Scandium at the aluminum position (Sc_Al) in corundum (aluminium oxide) (charge -1, spin 1/2, about C1 symmetry, nucleus: O with 4 Al at 1.85 to 1.97 Å, 3.32 Å from the atom with the most spin, mean of 2 alike) was studied in PBEsol on HSE06 geometries, where its ¹⁷O isotropic hyperfine coupling constant equals -37.3 MHz, its uniaxial hyperfine constant b of the oxygen-17 nucleus (A∥ = a + 2b) equals -0.75 MHz, its nuclear quadrupole coupling constant of ¹⁷O equals 2.08 MHz and its Voronoi spin population of the atom equals 0.021 electrons.